First-principles data

At the PBEsol level, Rh8Al5Ga3 [R3] shows a bulk modulus of 196 GPa.
According to rSCAN, SrCaAu2Ga2 [P-3m1] (-1% uniaxial strain along [0001]) (remark: doubtful: the k-mesh, or the interpolation on it, may be too coarse) has a D(E) averaged from about 0.2 eV below to about 0.2 eV above EF of 0.531 states/eV per atom.
At the PBEsol level, Mn3FePt2Ni6 [Pmm2] shows a net spin moment of 1.34 μB per atom.
At the HSE06 level, monoclinic AlAu3O6 [C2/m] (-1% uniaxial strain along [010]) shows a calculated band gap of 2.43 eV.
According to mBEEF, trigonal NbTi2O6 [P-31m] has an E_f of -3.09 eV/atom.
At the PBEsol level, hexagonal MnPtFe6 [P-6m2] (remark: doubtful) shows an E_f of -0.03 eV/atom.
At the PET-MAD-S 1.6 (machine-learned potential) level, GaAl2B2P4N [Imm2] shows a volume of 14.7 Å^3/atom.
At the PBEsol level, NaBaZnSb [F-43m] shows an E_f of -0.46 eV/atom.
At the r2SCAN+D3(BJ) level, rhombohedral Lu2S3 [R-3m] shows an electron effective mass of 0.58 mₑ.
At the PET-MAD-S 1.6 (machine-learned potential) level, monoclinic CsZnAlP2 [C2/m] (remark: without LO-TO splitting) shows a maximum zone-center phonon frequency (no LO-TO splitting) of 422 cm⁻¹.
At the HSE06 level, orthorhombic Ag2SiO3 [P2_12_12_1] (-0.8% uniaxial strain along [010]) shows a calculated band gap of 2.01 eV.
According to evGW@r2SCAN, tetragonal Li2TiF6 [P4_2/mnm] (at 6 GPa) (remark: doubtful: differences from other cells or methods may come from unequal k-meshes, smearings or other settings) has a calculated smallest direct gap of 11.16 eV.